Computed values

With DFT-r2SCAN, we obtain for rhodium diffusion via vacancies in orthorhombic titanium monosilicide in Pnma (on the Ti site, paired with a V_Ti, axes b < c < a) (remark: not checked against measurements; activation energies built on it missed their lab check) a migration barrier E_m (∥ [010]) of 3.30 eV, an E_m (3D), upper bound of 3.73 eV and a highest transition-state energy among the impurity hops, referenced to the ground-state impurity–vacancy complex of 1.97 eV.
Calculations on gold diffusion via vacancies in hexagonal hafnium in P63/mmc (Hf-site substitutional–vacancy pair, vacancy also on the Hf site) with DFT-r2SCAN (remark: not checked against measurements) yield an activation energy for migration within the (001) plane of 0.83 eV, an E_m (3D), upper bound of 1.05 eV, a highest transition-state energy among the impurity hops, referenced to the ground-state impurity–vacancy complex of 0.83 eV and a solute–vacancy binding energy (positive = attractive) of 0.14 eV.
Calculations on sodium diffusion via vacancies in tetragonal Al3Ru2 in I4/mmm (Al-site substitutional–vacancy pair, vacancy also on the Al site) with optB86b-vdW on r²SCAN geometries (remark: not checked against measurements; an upper bound; activation energies built on it missed their lab check) yield an activation energy for migration within the (001) plane of 1.18 eV, an E_m (3D), upper bound of 3.40 eV and a highest transition-state energy among the impurity hops, referenced to the ground-state impurity–vacancy complex of 0.24 eV.
With PBEsol on r²SCAN geometries, we obtain for Y migration by the vacancy mechanism in TaSi2 in P6222 (on Ta's site, paired with a vacancy of Ta) (remark: not checked against measurements; an upper bound; activation energies built on it missed their lab check) a migration barrier E_m (∥ [001]) of 5.78 eV, an E_m (3D), upper bound of 5.78 eV and a highest transition-state energy among the impurity hops, referenced to the ground-state impurity–vacancy complex of 5.12 eV.
Calculations on cobalt diffusion via vacancies in orthorhombic zirconium disilicide in Cmcm (replacing Zr, paired with a vacancy on the Zr sublattice, axis lengths c < a < b) with RPBE on r²SCAN geometries (remark: not checked against measurements; activation energies built on it missed their lab check) yield a migration barrier E_m (∥ [100]) of 3.45 eV, an upper estimate of the hopping barrier for two-dimensional migration within the (010) plane of 3.57 eV, an E_m (3D), upper bound of 4.90 eV and a highest transition-state energy among the impurity hops, referenced to the ground-state impurity–vacancy complex of 2.40 eV.
With DFT-PBEsol, we obtain for diffusion of the interstitial B along the (211) twin boundary in θ-CuAl2 (remark: not checked against measurements) a [01-1] migration barrier of 1.31 eV, an in-plane migration barrier perpendicular to [01-1] of 1.31 eV, a minimum migration barrier over directions, relative to the bulk value of 1.04 eV and a migration barrier in the easiest direction minus the bulk's, plus the segregation energy of 0.40 eV.
With DFT-r2SCAN, we obtain for lanthanum diffusion via vacancies in hexagonal rhenium in P63/mmc (Re-site substitutional–vacancy pair, vacancy also on the Re site) (remark: not checked against measurements) a migration barrier in all three dimensions of 2.66 eV and a highest transition-state energy among the impurity hops, referenced to the ground-state impurity–vacancy complex of 2.66 eV.
Calculations on beryllium interstitial migration in hexagonal zirconium diboride in P6/mmm with RPBE on r²SCAN geometries (remark: not checked against measurements) yield an activation energy for migration within the (001) plane of 1.46 eV, a migration barrier in all three dimensions of 1.67 eV, an energy cost of the true interstitial over the most stable form, where it replaces a host atom on its site of 0.16 eV and a migration barrier for purely interstitial diffusion, without occupying a host lattice site of 1.30 eV.
With PBEsol on r²SCAN geometries, we obtain for lanthanum diffusion via vacancies in hexagonal titanium silicocarbide in P63/mmc (Si-site substitutional–vacancy pair, vacancy also on the Si site) (remark: not checked against measurements; activation energies built on it missed their lab check) an activation energy for migration within the (001) plane of 0.69 eV and a highest transition-state energy among the impurity hops, referenced to the ground-state impurity–vacancy complex of 0.37 eV.
With RPBE on r²SCAN geometries, we obtain for palladium interstitial migration in tetragonal dimolybdenum nitride in I41/amd (remark: not checked against measurements; the host's order may not be its lowest; the perfect host can distort, which makes this less sure; a lower, disordered structure isn't counted) an activation energy for migration within the (001) plane of 2.04 eV, a migration barrier in all three dimensions of 2.09 eV and a transition-state solution energy of Pd, highest saddle, vs. elemental bulk Pd of 5.97 eV.
Calculations on iron interstitial migration in tetragonal tantalum metal in P42/mnm with RPBE on r²SCAN geometries (remark: not checked against measurements; activation energies built on it missed their lab check) yield a migration barrier in all three dimensions of 1.21 eV.
With DFT-r2SCAN, we obtain for Cu migration by the vacancy mechanism in IrAl in Pm-3m (on Al's site, paired with a vacancy of Al) (remark: not checked against measurements; the ideal crystal is unstable in this method; an upper bound; activation energies built on it missed their lab check) a migration barrier in all three dimensions of 2.48 eV and a highest transition-state energy among the impurity hops, referenced to the ground-state impurity–vacancy complex of 2.28 eV.
Calculations on platinum interstitial migration in tetragonal iridium dioxide in P42/mnm with optB86b-vdW on r²SCAN geometries (remark: not checked against measurements; a structure wasn't relaxed in its final electronic state) yield a migration barrier E_m (∥ [001]) of 0.37 eV, a migration barrier in all three dimensions of 2.00 eV and a transition-state solution energy of Pt, highest saddle, vs. elemental bulk Pt of 6.55 eV.
Calculations on gallium interstitial migration in tetragonal N5Ta4 in I4/m with PBEsol on r²SCAN geometries (remark: not checked against measurements; a lower path may be missing) yield a migration barrier E_m (∥ [001]) of 4.29 eV, an E_m (3D), upper bound of 5.07 eV and a transition-state solution energy of Ga, highest saddle, vs. elemental bulk Ga of 7.11 eV.
With DFT-PBEsol, we obtain for diffusion of the interstitial O along the (011) twin boundary in MnP-type NiSi (remark: not checked against measurements; some host atoms leave their sites in the lowest form) a [100] migration barrier of 1.09 eV, a [01-1] migration barrier of 1.09 eV, a minimum migration barrier over directions, relative to the bulk value of 0.54 eV and a migration barrier in the easiest direction minus the bulk's, plus the segregation energy of 0.09 eV.
With optB86b-vdW on r²SCAN geometries, we obtain for nickel diffusion via vacancies in cubic gold in Fm-3m (Au-site substitutional–vacancy pair, vacancy also on the Au site) (remark: not checked against measurements) a migration barrier in all three dimensions of 0.84 eV, a highest transition-state energy among the impurity hops, referenced to the ground-state impurity–vacancy complex of 0.84 eV and a solute–vacancy binding energy (positive = attractive) of 0.03 eV.